First-principles data

Crystal  System  Functional  Remark  Initial-state In 1s core-level binding energy shift relative to the In average in the defect-free film [eV]  Initial-state chemical shift of the In 1s XPS binding energy from the same atom's defect-free value [eV]
amorphous InGaZnO4 of low density (5.53 g/cm³)  In atom (neighbours O at 2.10, 2.12, 2.14, 2.22, 2.36 and 2.46 Å; nearest metal Zn at 3.07 Å; 3.0 Å from the defect) at an O vacancy (charge +2; the missing O was bonded to 2 In and 1 Ga; nearest metals In at 2.5 Å, Ga at 3.0 Å, In at 3.0 Å, Zn at 3.1 Å and In at 3.3 Å)  DFT (r2SCAN)  not checked against measurements; a learned potential made the glass; without the cell's charged background, about 0.2 eV higher per unit of positive charge; with the core hole its sign may differ  0.16  0.42